Computed values

Ce_Al in indium aluminum phosphide InAl3P4 [P-43m, #215] (an ordered alloy) was studied in G0W0 from r2SCAN + r2SCAN relaxation energies (remark: less sure for a partly filled d or f shell; the host's gap may be too narrow; a doubtful quasiparticle; not converged with the cell's size; not checked against measurements), where its transition level above valence band (+1/0) equals 0.71 eV.

the gas-phase dissociative electron attachment e⁻ + ScCl2(OtBu) → ScCl(OtBu) + Cl⁻ was studied in ωB97M-V//ωB97X-D3(BJ) (remark: not checked against measurements), where its thermochemical threshold energy at 0 K equals 1.66 eV.

The recoil ejection of Br from the surface of clean Al(110) + 8.9 Br/nm² (kick along the outward normal to the Br atom, which has 1 Br-Al bond to the surface and is outermost, 0.90 nm² cell at 0 K, one trajectory after a recoil of 2.707 eV, the departing fragment being the kicked atoms with any ligands that hung on them, less any that have broken away) was studied in r2SCAN molecular dynamics, where its rise of the departing fragment (at 22.74 fs) equals 0.56 Å, its rise of the departing fragment (at 46.12 fs) equals 1.04 Å, its rise of the departing fragment (at 81.18 fs) equals 1.54 Å and its rise of the departing fragment (at 357.78 fs) equals 2.01 Å.

Within ωB97X-D3(BJ), gaseous TaO(OH)(OtBu)2⁺ (doublet, cation of: bis(tert-butoxo)(hydroxo)oxotantalum) is found to have a Hirshfeld spin population on the hydroxo ligand of 0.00 and a Hirshfeld spin population on each tert-butoxo ligand of 0.04.

Ni(CH3CH(CH2)CH3)(tmeda)Cl adsorbed on Al-terminated Ni2Al3(10-11) (tmeda: tetramethylethylenediamine) was studied in RPBE//rev-vdW-DF2 (remark: the same calculation in rev-vdW-DF2 missed its lab check; some starts fell apart, so it may be short-lived), where its formation energy (against Ni(s), CH4(g), NH3(g), HCl(g) and H2(g)) equals 10.64 eV.

Within DD-r2SCAN, interstitial Te in zinc-blende CdTe [F-43m] (net spin 0 μB at charge +2 and 1 μB at charge +1) (remark: the same atoms are lower as another defect; such values missed their lab check) is found to have a vertical emission energy if radiative (electron capture at charge +2) of 0.66 eV and a vertical photoionization energy (hole release from charge +2) of 1.14 eV.

A Ta atom (in C8H24N4Ta; bonded to 4 N, and to Cu of the surface) of the adsorbed product of the step Ta(NMe2)5 → Ta(NMe2)4* + NMe2* on clean Cu(111) (coverage 1.14 per nm²) was studied in RPBE ΔSCF on r2SCAN+rVV10 geometries (remark: not checked against measurements; the product may have lower forms; less sure for a transition metal in a compound), where its core-level Ta 4f7/2 binding-energy shift (relative to Ta bonded to 5 N in gaseous Ta(NMe2)5, after adding the adsorbate-free surface's work function) equals 0.33 eV.

A C atom (bonded to 1 C at 1.57 Å and 3 Si at 1.92 to 1.94 Å; 1.7 Å from the defect's centre; 5.9 Å into the 4H-SiC from the interface at the C face (000-1) of 4H-SiC) at a Si vacancy (charge +1; spin moment 1 μB; 6.4 Å into the 4H-SiC from the interface at the C face (000-1) of 4H-SiC) in a stack of SiO2 on the (0001) and (000-1) surfaces of 4H-SiC was studied in r2SCAN ΔSCF on HSE06 geometries (remark: atoms' shifts narrowly missed their lab check; one small model of the interface; the mean of any spin-split line; atoms move off their sites), where its core-level C 1s binding-energy shift (relative to the same atom without the defect) equals 1.10 eV.

The reaction O-H* + O-SiH(NMe2)2* → (O)2SiH(NMe2)* + HNMe2 (later ligand exchange; following O-H* + SiH(NMe2)3 → O-SiH(NMe2)2* + HNMe2; the grafted Si is bonded to one O of the surface) on Si(100)-(2×1) with one Si–OH and one Si–H on every dimer (same-side OH ordering along the row) (1.18 nm² cell) was studied in r2SCAN+rVV10 (remark: may be largely strain), where its length of the new Si-O bond in the product equals 1.65 Å.

WSe2 (tungsten diselenide) [P63/mmc, #194] (2H polytype, in shear on (10-10) along [-12-10], other stresses relaxed) was studied in r2SCAN+rVV10, where its strain energy (at 1.4% shear strain) equals 1.0 meV/atom, its strain energy (at 3.5% shear strain) equals 6.3 meV/atom, its strain energy (at 7% shear strain) equals 24.7 meV/atom, its strain energy (at 10.5% shear strain) equals 53.8 meV/atom, its strain energy (at 14% shear strain) equals 91.4 meV/atom and its strain energy (at 17.5% shear strain) equals 134.9 meV/atom.

Within r2SCAN, Cu_Mg in periclase (magnesium oxide) (net spin 2 μB at charge +1 and 1 μB at charge 0) (remark: such values missed their lab check) is found to have an emission width at 0 K (electron capture at charge +1) of 0.70 eV.

Within binary-encounter-Bethe (BEB) theory on G0W0 levels//ωB97X-D3(BJ), gaseous ZnHBr (name: bromohydridozinc) (remark: not checked against measurements) is found to have an electron energy at the peak of the ionization cross section of 68 eV.

Within rev-vdW-DF2 on r2SCAN+rVV10 geometries, the reaction Si-N + CH3OH → Si-OCH3 + H-N of one molecule with one Si-N bond in Si28B24N54C8H10 model of amorphous SiBCN with 8 at.% hydrogen (at one 1.84 Å bond picked for a low transition state and for a low product, with the attacked Si bonded to 4 N, and the leaving N to 3 Si at angles of 108° and 129° to the bond) (remark: barely checked against measurements; the glass is a bond-switching model; this glass's gap and easiest reactions may be those of defects; probably about 0.2 eV too low, to judge by coupled cluster on molecules) is found to have a transition-state energy (relative to the free gas and the empty glass) of -0.49 eV and an activation barrier (from the molecule's lowest state beside the bond) of 0.45 eV.

Within RPBE//rev-vdW-DF2, the reaction HfNI3* → HfI3* + N* on Hf/N-terminated HfN(100) (remark: further bonds break past the saddle) is found to have an activation barrier from the adsorbed reactant of 3.34 eV.

The etch step *Ti + *OH + HCl(g) → *Ti-Cl + H2O(g) (HCl turning OH into H2O; once the site has reacted with 1 HCl) on clean anatase TiO2(001) (1.28 nm² cell) was studied in HSE06-D3(BJ)//r2SCAN+rVV10 (remark: not checked against measurements; the surface is metastable, as it has a lower form), where its adsorption energy before reaction (negative if bound) equals -0.42 eV.

The band of the O-H stretch of hydrogen-bonded OH bonded to two Al (one mode per cell) at the reacting site before the step O-H* + MoF6 → O-MoF5* + HF on hydroxyl-terminated α-Al2O3(0001) (15.3 μ-OH/nm²) (1.4 nm² cell) was studied in PBEsol (remark: not checked against measurements), where its infrared intensity (per cell, field normal to the surface) equals 0.2 km/mol.

the reaction Rh(C2H4)2(acac)* → Rh(C2H4)2* + acac* on Rh(111) precovered with 10.2 O per nm² (1.57 nm² cell, acac: acetylacetonate) was studied in harmonic transition-state theory on optB88-vdW//rev-vdW-DF2 (remark: the same calculation in rev-vdW-DF2 missed its lab check on clean surfaces' barriers; may be too fast, as any rise to the separated fragments isn't counted), where its log10 of the reaction probability per collision from the gas (300 °C, if the layer doesn't block it) equals -4.3.

Within PBE0-D3(BJ)//ωB97X-D3(BJ), gaseous MnCp(CO)(PF3) (name: carbonyl(cyclopentadienyl)(trifluorophosphine)manganese) (remark: not checked against measurements) is found to have an anion vertical detachment energy of 1.98 eV.

Within r2SCAN, the recoil ejection of H3O from the surface of initially bare amorphous HfO2, then modified (added HBr: 10.0 per nm²) (kick along the outward normal to the group H3O as a whole, which has no covalent bonds to the surface and whose O lies 1.36 Å below the highest atom, 1.19 nm² cell at 0 K) (remark: a learned potential made the glass; on a coarse k-mesh that may miss the band edges) is found to have a theoretical band gap of the slab (before the kick) of 3.58 eV.

Within HSE06, Pt_i in HfZrO4 (HZO) [P-1, #2] (an ordered alloy) (remark: a further charge may be stable; a lower state may be missing; this method missed its lab check) is found to have a highest stable charge of 4 e and a lowest stable charge of -2 e.

The reaction Ga(CH3)3(g) → Ga(CH3)2* + CH3* (dissociative adsorption; Ga(CH3)2 goes to the N atom and CH3 to the Ga atom) at two bonded surface atoms (bare Ga and bare N) on clean (10-10) surface of In0.25Ga0.75N (1.39 nm² cell) was studied in r2SCAN+rVV10 (remark: not checked against measurements; one random arrangement of the alloy), where its adsorption energy before reaction (negative if bound) equals -1.84 eV and its reaction energy (from the separated reactants to the product) equals -2.56 eV.

the reaction AlH(dmap)* → Al(dmap)* + H* on Al-terminated NiAl(100) (dmap: 1-dimethylamino-2-propoxide) was studied in r2SCAN+rVV10//rev-vdW-DF2 (remark: this method puts whole depositions too far uphill), where its reaction energy (each species adsorbed separately) equals 0.01 eV.

Na_Ga in zinc-blende gallium arsenide [F-43m, #216] (charge -1, spin 1/2, about C3v symmetry, nucleus: Ga with 4 As at 2.41 to 2.47 Å, 6.71 Å from the atom with the most spin, mean of 3 alike) was studied in HSE06, where its net spin on the atom (in its Voronoi cell) equals 0.004 electrons and its net p spin on the atom (in its PAW sphere) equals 0.004 electrons.

gaseous TiCl4(NCMe) (name: (acetonitrile)tetrachlorotitanium) was studied in ωB97M-V//ωB97X-D3(BJ) (remark: not checked against measurements; unsure, as CCSD(T) disagrees), where its anion vertical detachment energy (the anion is in loosely held pieces) equals 3.96 eV.

Within r2SCAN+rVV10, Ar_i in zinc-blende indium antimonide [F-43m, #216] is found to have a Bader charge of the Ar atom (defect charge 0) of -0.15 e.

Within LAK on r2SCAN geometries, an O atom (of a hydroxyl; neighbours In at 2.21 Å (which has 6 O), In at 2.24 Å (5 O), In at 2.37 Å (6 O); H at 0.992 Å; 0.99 Å from the defect) at interstitial H (charge +1; as a hydroxyl; nearest metals Ga at 2.5 Å, In at 2.6 Å, In at 2.6 Å, In at 2.9 Å and In at 3.1 Å) in amorphous oxide with a metal composition of In:Ga:Zn = 5:1:3 (remark: such values missed their lab check; a learned potential made the glass) is found to have a quadrupole coupling C_Q of ¹⁷O of -5.17 MHz and a field-gradient asymmetry η of 0.46.

Within optB86b-vdW, a bilayer of H-WSeTe (Te-W-Se from the bottom) on H-WSeTe (Se-W-Te from the bottom) in AbA BaB stacking (sites lettered from the bottom, anions in capitals) (remark: not checked against measurements) is found to have a theoretical band gap of 1.14 eV.

(CH3)2NNH2(a) → N(CH3)2(a) + NH2(a) on fluorine-precovered molybdenum (110) at 10.7 F nm⁻² (1.12 nm² cell) was studied in harmonic transition-state theory on r2SCAN+rVV10//rev-vdW-DF2 (remark: the same calculation in rev-vdW-DF2 missed its lab check on clean surfaces' barriers; the layer rearranges into a higher form than its reference, and a lower one may exist; the layer has a lower arrangement that the search missed; may be too fast, as any rise to the separated fragments isn't counted), where its log10 of the forward rate constant in s⁻¹ (200 °C) equals 7.8, its log10 of the forward rate constant in s⁻¹ (300 °C) equals 8.9 and its log10 of the forward rate constant in s⁻¹ (400 °C) equals 9.6.

Within r2SCAN+rVV10 on rescaled r2SCAN geometries, H trapped at a vacancy of Si in CoSi (cobalt monosilicide) [P213, #198] (H next to 3 Co, including the vacancy's formation, H taken from H2 gas, removed Si referred to the pure element) (remark: not checked against measurements) is found to have a solution energy (without zero-point energy) of 2.33 eV and a solution energy (with zero-point energy from r2SCAN) of 2.38 eV.

An O atom (bonded to 1 In and 2 Ga at 1.82 to 2.15 Å) in amorphous ternary oxide containing indium and gallium in a mole ratio of 1 to 1 (defect-free, quenched sample 5) was studied in r2SCAN (remark: such values missed their lab check; a learned potential made the glass), where its quadrupole coupling C_Q of ¹⁷O equals 5.15 MHz and its field-gradient asymmetry η equals 0.61.

Within r2SCAN+rVV10//rev-vdW-DF2, adsorbed CH4 on Al-terminated Al3Ta(110) carrying 17.9 pre-adsorbed Ta per nm² (1.4 nm² cell) (remark: the same calculation in rev-vdW-DF2 missed its lab check on clean surfaces; it binds differently on the clean surface) is found to have a change in adsorption energy from the clean surface (positive if weaker) of -0.29 eV.

Within r2SCAN, an O vacancy with added 2 H near the interface of SiO2 on GaN(1-100) (0.7 Å into the amorphous SiO2 from interface 1) (remark: one site in one model; not checked against measurements) is found to have a binding energy (positive if bound) relative to 2 free H atoms (charge +1 before and after) of 4.92 eV, a binding energy (positive if bound) relative to 2 free H atoms (charge 0 before and after) of 4.29 eV and a binding energy (positive if bound) relative to 2 free H atoms (Fermi level at the CBM of GaN) of 4.29 eV.